r2SCAN-D4//ωB97X-D3(BJ) gives gas-phase silyl group transfer between WBr5 and SiHCl3 producing W(SiCl3)Br4 and HBr (remark: not checked against measurements; strong spin-orbit coupling is left out) an enthalpy of activation at 298 K (doublet pathway, from separated reactants) of 109.6 kJ mol⁻¹.
ωB97X-D3(BJ) predicts that the product complex of Zr(N(CH3)2)4 + HCl → Zr(N(CH3)2)3Cl + HN(CH3)2 (gas-phase protolysis) (singlet) has a distance between the H and N atoms that become bonded in the reaction of 1.02 Å and a Mayer bond order of the H–N bond formed in the reaction of 0.94.
GGA-PBEsol gives a lone Ni adatom at a square-microfaceted A step on Au(111) (remark: the same calculation in r2SCAN+rVV10 missed its lab check on metal adatoms) an atomic adsorption energy at the ascending step edge, relative to the free atom (negative if bound) of -4.407 eV.
HSE06 predicts that an oxygen divacancy (Va_O–Va_O) in theta-alumina (charge +1, spin 1/2, on the O site with 3 Al at a mean 1.83 Å and the O site with 3 Al at a mean 1.79 Å, about C1 symmetry, nucleus: O with 4 Al at 1.84 to 1.99 Å, 4.19 Å from the atom with the most spin) (remark: this charge is never the stable one) has a ¹⁷O hyperfine coupling (A_xx + A_yy + A_zz)/3 of -29.3 MHz, an axial component of the ¹⁷O hyperfine tensor, (A∥ − A_iso)/2 of -3.61 MHz, a nuclear quadrupole coupling constant of ¹⁷O of -1.77 MHz, a η of 0.70, a Voronoi atomic spin population ρ of 0.029 electrons and a s contribution to the site's PAW-sphere spin magnetisation of 0.003 electrons.
r²SCAN predicts that S bound to the Ta vacancy in tantalum carbide (#225) (S next to 5 Ta and 6 C, host C displaced off the lattice sites) (remark: rough, from a coarse k-mesh) has a relaxation volume ΔV_rel of 5.0 Å^3.
LAK on r2SCAN geometries gives an In atom (bonded to 5 O; 3.03 Å from the defect) at interstitial H (charge -1; as a hydroxyl; nearest metals Zn at 2.3 Å, Zn at 2.6 Å, In at 2.7 Å, In at 2.7 Å and In at 3.0 Å) in amorphous In-Zn oxide (In:Zn = 5:1) (remark: such values missed their lab check, which had only other elements; a learned potential made the glass; it may ionize in a larger cell; metals trap two of the electrons, and in HSE06 such forms are almost never as stable as charge +1; includes a lasting rearrangement of the glass) an indium-115 quadrupolar coupling C_Q of 307 MHz.
G0W0@ωB97X-D3(BJ)//ωB97X-D3(BJ) gives gaseous SiMe2(OEt) (name: ethoxodimethylsilicon) (remark: not checked against measurements) an ionisation energy of occupied level 19, counted from the highest, degenerate levels grouped of 24.2 eV and an ionisation energy of occupied level 20, counted from the highest, degenerate levels grouped of 30.8 eV.
r²SCAN gives antipolar orthorhombic (Pbca) Hf0.5Zr0.5O2 with Sn on 6.25% of the cation sites (clamped to the polar phase's (111) plane at +2% biaxial strain, in its own lowest orientation, one quasi-random Hf15Zr15Sn2O64 cell) (remark: not checked against measurements) a minimum pseudocubic lattice parameter of 5.078 Å, a middle pseudocubic lattice parameter of 5.119 Å and a max(a_pc, b_pc, c_pc) of 5.298 Å.
r2SCAN on r2SCAN+rVV10 geometries gives a C atom (in CH3; bonded to 3 H, and to Si of the surface) of reacted InMe3 (split into CH3In (on Ge and Si), CH3 (on Ge) and CH3 (on Si)) on bare Si0.5Ge0.5(100), with buckled dimers (p(2×2)) (coverage 0.82 per nm²) (remark: one random arrangement of the alloy; other products may be lower) a ground-state partial charge on C from Bader analysis of -0.69 e, a QTAIM charge of C in the presence of the core hole, including the hole's charge of -1.35 e and a Bader electrons gained by the adsorbate upon core-hole creation (overestimates the charge transfer) of 0.22.
G₀W₀@r2SCAN + r2SCAN+rVV10 relaxation energies gives a Zr dopant on a Ga site in ordered Ga0.5Al0.5Sb (#115) (an ordered alloy) (remark: spin-orbit coupling matters here, and is left out; less sure for a partly filled d or f shell; not converged with the cell's size; not checked against measurements) a (+1/0) CTL above the VBM of 0.81 eV.
PBEsol ΔSCF on r2SCAN geometries gives Mg on Si's site next to interstitial F in 4H-SiC (P63mc) (4H polytype, charge -1, on the Si site with 4 C at 1.88 to 1.89 Å, atom: C with 1 F at 1.44 Å and 3 Si at 1.87 to 1.88 Å, 1.4 Å from the defect) (remark: such values missed their lab check) a C 1s binding energy shift with respect to the corresponding site in the pristine bulk of 1.57 eV and a C 1s binding energy minus its site-averaged value in the defect-free lattice of 1.60 eV.
HSE06 predicts that V_O with added H near the a-HfO2/a-Al2O3 interface (0.9 Å into the amorphous Al2O3 from interface 1) (remark: one site in one model; a metastable level; the passivant doesn't stay bonded at the defect; includes a wider rearrangement of the stack; its depth differs with its charge; this method missed its lab check) has an E(+2/+1) − E_V, with E_V of amorphous HfO2 of 1.04 eV.